First-principles data

BeTe$_{4}$Zn$_{3}$ (Cm), +1% [001] uniaxial strain
functional: PBE0@PBE
calculated direct gap E$_{g}$,dir: 3.093 eV

MoSSe, atomically thin sheet, -1% equibiaxial in-plane strain
functional: GFN1-xTB (tight binding)
calculated direct gap E$_{g}$,dir: 1.485 eV

ordered Zr$_{0.5}$Ti$_{0.5}$S$_{2}$ (P$\bar{3}$m1)
functional: hybrid DFT (HSE06)
remark: doubtful: the step to a band edge, which was taken from another method's bands, may not hold here
calculated direct gap E$_{g}$,dir: 1.051 eV

GeHfO$_{8}$Ti$_{2}$ (P422)
functional: mBJ
calculated direct gap E$_{g}$,dir: 1.864 eV

Ba5Cl2Br8 (P4/n)
functional: DFT (PBE)
calculated direct gap E$_{g}$,dir: 4.450 eV

ordered In$_{0.5}$Al$_{0.5}$N (P3m1), biaxial ε$_{∥}$ = +1.5%, (0001) plane
functional: PBE0
calculated direct gap E$_{g}$,dir: 2.629 eV
expt.: In0.5Al0.5N (alloy, wurtzite, P63mc): optical gap 2.56 eV (film, sputtered on sapphire, degenerate n-type 10^20-10^21 cm-3, Burstein-Moss shifted)

Bi$_{2}$Sb$_{4}$Te$_{9}$ (P$\bar{3}$m1), biaxial ε$_{∥}$ = -1.5%, (0001) plane
functional: TPSS
calculated direct gap E$_{g}$,dir: 0.365 eV

HfO$_{6}$PbSr$_{2}$ (Pmm2), using the Sr$_{2}$HfTiO$_{6}$ cell parameters
functional: DFT (PBEsol)
calculated direct gap E$_{g}$,dir: 2.501 eV